Simulation summary

| Compound | Theory | Remark | Single-path hopping rate in the most favourable direction at 25 °C [s⁻¹] | Single-path hopping rate in the most favourable direction at 100 °C [s⁻¹] | Single-path hopping rate in the most favourable direction at 250 °C [s⁻¹] | Single-path hopping rate in the most favourable direction at 400 °C [s⁻¹] |
|---|---|---|---|---|---|---|
| single Ru adatom on the Cu_0.75Au_0.25 top layer of Cu(100) | transition-state theory on PBEsol with r²SCAN+rVV10's prefactor | not checked against measurements; the adatom is metastable, as it's lower once it enters or rearranges the surface; the added element's arrangement is assumed | 0.37 | 160 | 160000 | 7.2e+06 |
| isolated W adatom on W(110) with 0.25 ML of Ru substituted into the surface layer | transition-state theory on PBEsol with r²SCAN+rVV10's prefactor | not checked against measurements; the added element's arrangement is assumed | 7.3e-11 | 2.4e-06 | 0.34 | 240 |